First-principles data

monoclinic Si6Ge5C (Cm)
functional: DFT (r2SCAN)
computed band gap: 0.35 eV